- Au1 Pt1 Sr2 (space group P4/mmm): r2SCAN dNN(Sr–Pt) 3.18 Å, dNN(Sr–Au) 3.29 Å
- Ga2 Ru1 Sr2 (space group C2/m): r2SCAN dNN(Ru–Ga) 2.49 Å, dNN(Sr–Ga) 3.16 Å, dNN(Sr–Ru) 3.22 Å
- Cs1 Cu1 Pu1 S3 (space group Cmcm): r2SCAN+rVV10 dNN(Cu–S) 2.29 Å, dNN(Pu–S) 2.69 Å, dNN(Cs–S) 3.48 Å
- At1 Cd1 (space group P-3m1): r2SCAN+rVV10 distance between nearest cadmium atoms 2.66 Å, dNN(Cd–At) 3.05 Å
- Rb2LiPBr6 (space group Fm-3m): r2SCAN+rVV10 dNN(P–Br) 2.56 Å, dNN(Li–Br) 2.69 Å, dNN(Rb–Br) 3.71 Å
- As1 K2 Tl1 (space group Pbcm): r2SCAN+rVV10 dNN(Tl–As) 2.87 Å, dNN(K–As) 3.33 Å, distance between nearest potassium atoms 3.45 Å
- Ga2 Pd1 Ru1 (space group P4/mmm): r2SCAN dNN(Ru–Ga) 2.58 Å, dNN(Pd–Ga) 2.68 Å
- C8H24O4P2S (space group P42/nmc): r2SCAN+rVV10 dNN(C–H) 1.09 Å, dNN(O–S) 1.49 Å, dNN(C–P) 1.78 Å
- Cl5 Sn1 Tl1 Zn1 (space group C2/c): r2SCAN+rVV10 dNN(Zn–Cl) 2.27 Å, dNN(Sn–Cl) 2.71 Å, dNN(Tl–Cl) 3.04 Å
- Rb2NiMnCl6 (space group R-3m): r2SCAN+U+rVV10 dNN(Ni–Cl) 2.41 Å, dNN(Mn–Cl) 2.49 Å, dNN(Rb–Cl) 3.49 Å
- Hf1 I6 V1 (space group P-31m): r2SCAN+U+rVV10 dNN(Hf–I) 2.84 Å, dNN(V–I) 2.84 Å
- N1 O2 Sc8 (space group P-3m1): r2SCAN dNN(Sc–O) 2.05 Å, dNN(Sc–N) 2.24 Å
- In3 S8 Sc3 Ti1 (space group R-3m): r2SCAN dNN(Ti–S) 2.47 Å, dNN(Sc–S) 2.56 Å, dNN(In–S) 3.08 Å
- Mg4Pd7Pt (space group P-1): r2SCAN dNN(Mg–Pd) 2.62 Å, dNN(Mg–Pt) 2.74 Å
- Au6 Ca5 (space group Immm): r2SCAN dNN(Ca–Au) 2.95 Å
- V6InGa (space group Pm-3): r2SCAN distance between nearest vanadium atoms 2.39 Å, dNN(V–Ga) 2.74 Å, dNN(V–In) 2.77 Å
- Cs1 In3 O5 (space group Pnma): r2SCAN dNN(In–O) 2.08 Å, dNN(Cs–O) 3.04 Å
- Ca2 Mo1 N3 (space group C2/c): r2SCAN dNN(Mo–N) 1.84 Å, dNN(Ca–N) 2.40 Å
- Ce1 Cs1 I8 K2 (space group P2/m): r2SCAN+rVV10 dNN(Ce–I) 3.02 Å, distance between nearest iodine atoms 3.20 Å, dNN(K–I) 3.54 Å, dNN(Cs–I) 3.91 Å
- Cl2 I1 Mn1 Rb1 (space group P21/m): r2SCAN+U+rVV10 dNN(Mn–Cl) 2.32 Å, dNN(Mn–I) 2.72 Å, dNN(Rb–Cl) 3.21 Å
- Cr1 V1 W2 (space group P4/mmm): r2SCAN dNN(V–W) 2.63 Å, dNN(W–Cr) 2.63 Å
- Co12 Gd2 P7 (space group P-6): r2SCAN dNN(Co–P) 2.11 Å, dNN(Gd–P) 2.82 Å
- Ba2 K1 N4 Re1 (space group P21): r2SCAN dNN(Re–N) 1.80 Å, dNN(K–N) 2.63 Å, dNN(Ba–N) 2.64 Å
- niobium dioxide (space group I41/a): r2SCAN dNN(Nb–O) 1.92 Å
- Ba8Sb5Cl (space group I-4): r2SCAN+rVV10 dNN(Ba–Sb) 3.41 Å, dNN(Ba–Cl) 3.47 Å
- Zr3Cu2 (space group P4/mmm): r2SCAN dNN(Zr–Cu) 2.81 Å, distance between nearest zirconium atoms 3.18 Å
- Bi2 K1 Li4 Tl1 (space group P4/mmm): r2SCAN dNN(Li–Bi) 3.08 Å, dNN(Li–Tl) 3.08 Å, dNN(K–Li) 3.21 Å
- Cu1 Mg3 Rh2 (space group Cmmm): r2SCAN dNN(Mg–Rh) 2.61 Å, dNN(Mg–Cu) 2.68 Å
- Au4 Bi2 Ga1 In1 (space group P2/m): r2SCAN dNN(Au–Ga) 2.65 Å, dNN(Au–In) 2.79 Å, dNN(Au–Bi) 2.94 Å
- Ir3 Ti1 Zr2 (space group Immm): r2SCAN dNN(Ti–Ir) 2.60 Å, dNN(Zr–Ir) 2.75 Å
- B3 Cr1 W3 (space group Cmcm): r2SCAN distance between nearest boron atoms 1.86 Å, dNN(Cr–B) 2.13 Å, dNN(W–B) 2.31 Å
- indium (space group R-3m): r2SCAN distance between nearest indium atoms 3.08 Å